Computed values

crystal  system  theory  remark  infrared intensity per cell for polarization perpendicular to the surface [km/mol]
otherwise H-covered Si(110)  band of the As-H stretch of AsH2 bonded to Si (one mode per cell) at the reacting site after the step AsH3(g) → AsH2* + H* (at two bonded surface atoms (bare Si and bare Si)), 1.3 nm² cell  GGA-PBEsol  not checked against measurements; the product may have lower forms  0.1
OH-terminated α-cristobalite SiO2(101) with 4.9 single Si-OH groups per nm²  band of the twist of SiH2 bonded to two O (one mode per cell) at the reacting site after the step O-SiH3* + H2O → O-SiH2(OH)* + H2 (earlier: SiH3(NiPr2) binds at O-H and loses NiPr2 as HNiPr2), 1.6 nm² cell  GGA-PBEsol  not checked against measurements; the product may have lower forms  13